Simulation summary

Calculations on hexagonal La₂PtSi₃ (space group P6/mmm) with DFT (r2SCAN) yield a real part of the dielectric constant at a wavelength of 633 nm of 2.2 and an imaginary permittivity ε″ at 633 nm of 23.
Calculations on trigonal Na₂UBr₆ (space group P3̄1m) with r²SCAN+rVV10 yield a net spin moment of 0.00 μ_B/atom.
With DFT (r2SCAN), we obtain for Y2WO6 (space group P212121) a calculated Eg of 3.74 eV.
Calculations on monoclinic Y₅Rh₂O₁₂ (space group C2/m) with DFT (r2SCAN) yield a ħω_p of 0.92 eV, a Fermi velocity vF (rms) of 1.28 ×10⁵ m/s, a ρ0λ product of 80.5 ×10⁻¹⁶ Ω m², a lowest free-carrier plasma energy of 0.23 eV, a maximum Drude plasma frequency of 1.37 eV and a ρλ product along the best axis of 38.7 ×10⁻¹⁶ Ω m².
With hybrid DFT (HSE06), we obtain for triclinic TlSn₂VBr₈ (space group P1̄) a calculated smallest direct gap of 2.06 eV and a calculated SOC-corrected band gap of 2.01 eV.
With DFT (r2SCAN), we obtain for monoclinic BaCaPtO₃ (space group C2/m) a C44 of 30.4 GPa, a C55 of 47.9 GPa, a C66 of 51.6 GPa, a C15 of 27.5 GPa, a C25 of 2.1 GPa and a C35 of 1.6 GPa.
Calculations on tetragonal Hf₂NbZn (space group P4/mmm) with DFT (r2SCAN) yield an average Bader volume per Hf atom of 17.4 Å^3, an average Bader volume per Nb atom of 21.3 Å^3 and an average Bader volume per Zn atom of 19.8 Å^3.
With DFT (r2SCAN), we obtain for cubic GdNi₂ (space group Fd3̄m) a Gd 5d electron count per atom (filled states) of 2.4, a gadolinium 5d band centre (filled states only, Fermi level at zero) of -2.69 eV, a Gd 4f electron count per atom (filled states) of 7.1, a gadolinium 4f band centre (filled states only, Fermi level at zero) of -5.06 eV, a Ni 3d electron count per atom (filled states) of 8.8 and a nickel 3d band centre (filled states only, Fermi level at zero) of -1.95 eV.
With DFT (r2SCAN), we obtain for rhombohedral Fr₂LiRh₃F₁₂ (space group R3̄m) a basal-plane hole effective mass of 7.9 m_e and a c-axis hole effective mass of 48 m_e.
Calculations on trigonal MgVTeO₆ (space group P3̄1c) with DFT (r2SCAN) yield a magnetization of 0.12 T.
With DFT (r2SCAN), we obtain for tetragonal NiPtGa₄ (space group P4/mmm) a wavelength of the reflectance dip of 480 nm and a reflectance at the dip of 45 %.
Calculations on MoSe6ICl6 (space group P-1) with r²SCAN+U+rVV10 yield an average volume per atom of 27.4 Å3/atom.
With DFT (r2SCAN), we obtain for CsTlZnF6 (space group Imma) a ⟨q_Bader⟩(Cs) of 0.95 e, a ⟨q_Bader⟩(Tl) of 1.93 e, a ⟨q_Bader⟩(Zn) of 1.54 e and a ⟨q_Bader⟩(F) of -0.74 e.
With DFT (r2SCAN), we obtain for Co7Pd (space group Fm-3m) an average volume per atom of 11.5 Å3/atom.
With r²SCAN+rVV10, we obtain for CdSb2S3Br2 (space group C2/m) a ⟨q_Bader⟩(Cd) of 1.05 e, a ⟨q_Bader⟩(Sb) of 1.28 e, a ⟨q_Bader⟩(S) of -0.82 e and a ⟨q_Bader⟩(Br) of -0.58 e.
With r²SCAN+rVV10, we obtain for monoclinic Tl₂CaThSe₄ (space group P2/m) a Se 4p electron count per atom (filled states) of 4.7 and a barycentre of the filled part of the Se 4p band referenced to the valence band edge Ev of -2.25 eV.